Within r²SCAN on r²SCAN+rVV10 geometries, a surface O atom (bonded to Hf, and to Si of the adsorbate; accepting 2 H bonds from O; 0.4 Å below the adsorbate-free surface's top heavy atom) beside reacted SiCl4 (split into Cl3Si (on Hf and O) and Cl (with no bond to the surface)) on hydroxylated m-HfO2(-111) with 2.3 terminal OH, 2.3 bridging OH and 2.3 H2O per nm² (0.76 nm⁻² coverage) (remark: other products may be lower) is found to have an atoms-in-molecules (AIM) charge on O in the ground state of -1.47 e and a Bader charge of O with the core hole (hole charge included) of -0.87 e.
An O atom (in C2H3Cl2HfO2; bonded to C and Hf; one of 2 alike) of the adsorbed product of the step O-HfCl3* + AcOH → O-HfCl2(OAc)* + HCl (earlier: HfCl4 binds at O-H and loses Cl as HCl) on SiO2(101) (α-cristobalite, single SiOH: 4.9 nm⁻²) (0.61 nm⁻² coverage) was studied in r²SCAN on r²SCAN+rVV10 geometries (remark: the product may have lower forms), where its atoms-in-molecules (AIM) charge on O in the ground state equals -1.23 e, its Bader charge of O with the core hole (hole charge included) equals -0.70 e, its adsorbate's uptake of Bader electrons in response to core ionisation (overstates the charge transfer) equals 0.14 and its difference between the highest and lowest initial-state O 1s shifts of like atoms equals 0.24 eV.